Calculated properties

Q: What does DFT-HSE06 give for Zr2TaTe6 [C2/m]?
A: The computed E_gap is 0.00 eV.

Q: What does N12 give for Sc2CuIn3 [P3m1]?
A: The V/N is 20.7 Å3/atom.

Experimentally, CdSnAs2 (I-42d) has a Young's modulus of 75 GPa.
Q: What does DFT-PBEsol give for chalcopyrite CdSnAs2?
A: The arithmetic mean of the Voigt and Reuss shear moduli is 23.90 GPa, the Young's modulus (Voigt–Reuss–Hill average) is 62.60 GPa, the stiffness matrix element C11 is 75.74 GPa, the stiffness matrix element C12 is 44.66 GPa, the stiffness matrix element C13 is 44.46 GPa and the stiffness matrix element C33 is 74.46 GPa.

Task: estimate the DFT-r2SCAN result for a sheet of SnHfS2Se2.
Answer: lowest ω_opt(Γ) (< 0 if imaginary) 38.99 cm-1

Task: estimate the DFT-r2SCAN result for RbZn4P3 [R-3m].
Answer: average electron effective mass 0.30 m_0

Experimentally, unstrained CdS (phase not stated) has a band gap of 2.4 eV (bulk crystal).
Q: What does HSE03 give for CdS [I-4m2] (in the MnS lattice)?
A: The computed E_gap is 2.19 eV.

Q: What does DFT-PBEsol give for HgAsP [C2]?
A: The distance from mercury to the closest atom in its first coordination shell is 2.778 Å and the maximum first-shell Hg–neighbour separation r_max is 3.256 Å.

Task: estimate the PET-MAD-S 1.6 (machine-learned potential) result for Mn5Si3 [P63/mcm] (+1% biaxial strain in the (0001) plane).
Answer: E_strain 3.515 meV/atom and mean in-plane stress (negative in compression) 5.146 GPa